Simulation summary

splitting of chemisorbed SiCl₃N(CH₃)₂ into adsorbed SiCl₂N(CH₃)₂ and a chlorine adatom on Si-terminated MoSi₂(112) with the tetragonal structure | harmonic transition-state theory on optB88-vdW//rev-vdW-DF2 (remark: the same calculation in rev-vdW-DF2 missed its lab check on barriers; the saddle is mainly another motion than the bond's breaking) | log10(k_f/s⁻¹) at 200 °C 4.9 | log10(k_f/s⁻¹) at 300 °C 6.2 | log10(k_f/s⁻¹) at 400 °C 7.1 | log10 of the reverse rate constant in s⁻¹ at 300 °C, per site at unit coverages -5.2 | base-10 logarithm of the reactive sticking coefficient at 300 °C -3.7